Calculated properties

HISS predicts that the lithium titanium nitride Li2TiN2 (P-3m1) has a volume per atom of 9 Å³ per atom.
MACE-MPA-0 (machine-learned potential) predicts that the Ru-Co-Ni compound Ru2Co2Ni5 (C2/m) has a GH of 109.5 GPa, a Young's modulus (Voigt–Reuss–Hill average) of 281.8 GPa, a νH of 0.286, a polycrystalline P-wave velocity of 6.152 km s⁻¹, a shear sound speed (polycrystalline) of 3.367 km s⁻¹ and a ΘD (elastic) of 492.1 K.